| crystal | space group | system | functional | remark | ionization potential (IP) [eV] | measured |
|---|---|---|---|---|---|---|
| hawleyite (cadmium sulfide) | - | (110) slab, 6.2 Å film | LDA | - | 6.08 | CdS (phase not stated): ionisation energy = 6.7 eV (single crystal, (110) face, 1x1 surface) |
| rhombohedral Sb2Te3 | R-3m | sheet, 3 layers | PBE+D3(BJ) | - | 4.56 | - |
| chalcopyrite silver gallium sulfide | I-42d, #122 | (110) slab, 4.1 Å film | PBE+D3 | - | 6.27 | - |
| ordered InSe0.5S0.5 | R3m, #160 | nanosheet, 1 layer | LDA | doubtful | 6.49 | - |
| clinopyroxene magnesium metagermanate | - | (001) slab, 7.6 Å film | PBEsol | - | 6.60 | - |
| ZnSn2O5 | Cmcm | (001) surface, 5.2 Å film | PBE | - | 6.12 | - |
| rutile germanium dioxide | P42/mnm, #136 | (100) slab, 20.1 Å film | revPBE | - | 8.08 | - |
| HfO2 (hafnium oxide) | P42/nmc, #137 | (100) slab, 5.3 Å film | PBE0@PBE | - | 6.18 | - |
| SiO2 (silica) | Cc, #9 | (010) slab, 13.1 Å film | HSE06@PBE | - | 7.86 | SiO2 (amorphous): ionisation energy = 9.4 eV |
| Ga4InP3As2 | R3m, #160 | (11-20) slab, 4.0 Å film | rev-vdW-DF2 | - | 5.45 | - |
| baddeleyite-type TaNO | - | (010) slab, 7.6 Å film | r2SCAN+D3(BJ)-ATM | - | 3.21 | - |
| ZnLiKS2 | I-4m2, #119 | (100) slab, 5.9 Å film | MS2 | - | 4.57 | - |
| Bi4S3Te3 | Cm | (010) surface, 8.4 Å film | r2SCAN | - | 5.03 | - |
| AlInMgO4 | R3m, #160 | (11-20) slab, 6.6 Å film | PBE | - | 5.99 | - |
| GaAl2In3Se4Te2 | - | nanosheet | PBE0@PBE | - | 6.45 | - |
| Sb3GaSe2S2Te2 | - | nanosheet | PBEsol | doubtful | 4.88 | - |